AIS (AgInS2) (#40) | GGA-PBEsol | crystal density 4.971 g/cc | mean nearest-neighbour (NN) spacing 2.453 Å | unit cell dimension a 8.186 Å | lattice parameter b 8.169 Å | unit-cell parameter c 11.46 Å; vs measured: AgInS2 (chalcopyrite, I-42d): density 5 g/cm³ (X-ray)
Li2ScSbS4 (#12) | r2SCAN meta-GGA | crystal density 3.353 g/cc | mean nearest-neighbour (NN) spacing 2.633 Å | unit cell dimension a 12.41 Å | lattice parameter b 3.773 Å | unit-cell parameter c 6.639 Å | ∠(a, c) of the conventional cell 100.1 °
Sn4SSe3 (#123) | GGA-PBEsol | crystal density 6.038 g/cc | mean nearest-neighbour (NN) spacing 2.915 Å | unit cell dimension a 4.167 Å | unit-cell parameter c 11.78 Å | avg. NN distance at the Sn site (6 neighbors) 2.946 Å
tripotassium hexafluorocobaltate (K3CoF6) (#225), (001) plane strained biaxially by +3% | GGA-PBEsol | crystal density 2.772 g/cc | mean nearest-neighbour (NN) spacing 2.210 Å | minimum distance from Co to its nearest neighbors 1.873 Å | longest Co–X distance (X = first-shell neighbor) 1.951 Å | lattice strain Δd/d0 of the (001) planes -1.340 %; vs measured: unstrained K3CoF6 (cubic, Fm-3m): density 3.11 g/cm³